Computed values

With GGA-PBEsol, we obtain for YGa2 [P6/mmm] (-2.25% biaxial strain parallel to (11-20)) an ε_⊥ (normal to the (11-20) plane) of 1.280 %.
Calculations on hcp Y [P63/mmc] (-0.75% biaxial strain in the (11-20) plane) with GGA-PBEsol yield an ε_⊥ (normal to the (11-20) plane) of 0.492 %.